monoclinic Sc6GeAs2S3 in C2/m, no. 12 by r2SCAN meta-GGA => size of the As NMR quadrupolar coupling CQ 4.24 MHz, As NQR frequency ν_NQR (highest line) 2.12 MHz
Sc6CoAl2 in P-62m by r2SCAN meta-GGA => elastic constant C11 120 GPa, elastic constant C12 61.4 GPa, elastic constant C13 47.6 GPa, elastic constant C33 114 GPa, elastic constant C44 53.4 GPa
cubic Sc2PdCu in Fm-3m, no. 225 by r2SCAN meta-GGA => real part of the dielectric function at 633 nm -4.5, imaginary relative permittivity (2nk) at 633 nm 5.6
tetragonal YSc2Ag2 in P4/mbm, no. 127 by r2SCAN meta-GGA => electric field gradient Vzz at Ag -7.56 ×10²¹ V/m², asymmetry parameter η of the Ag EFG tensor 0.90